DFT results

Ge₂Se (space group Cmcm); r2SCAN+D4; crystallographic density Dx 5.00 g/cc; energy relative to competing phases 40 meV/atom; DOS at the Fermi level 0.021 per eV per atom
BaP₃Pd₅ (space group Cmcm); r2SCAN; magnetization M 0.00 Bohr magnetons per atom
YMoO3 (space group Pnma); r2SCAN+U; calculated smallest direct gap 3.16 eV
LaNb₃O₉(111̄) slab (space group C2/m); r2SCAN+rVV10; surface energy γ 1.17 J m-2
B₈HfTi₃ (space group P6/mmm); r2SCAN; degree of cancellation of the positive thermal expansivity contribution by negative-γ phonon modes at T = 300 K (r2SCAN meta-GGA) 0.00 %; direction-averaged CLTE at 300 K (full QHA with r2SCAN) 5.3 ppm/°C
N₄Zr₅ (space group I4/m); isotropic Eliashberg theory in r2SCAN; superconducting critical temperature Tc from the isotropic Eliashberg equations 11.7 K
γ-trigermanium tetranitride; r2SCAN; ε_inf 6.31; frequency of the lowest-lying optic mode at the zone centre 155 1/cm; highest zone-centre vibrational frequency including the LO shift 853 1/cm; mean wavenumber of the polar vibrational modes 497 1/cm
Nb5Si3B (space group P63/mcm); r2SCAN; formation energy per atom -0.75 eV per atom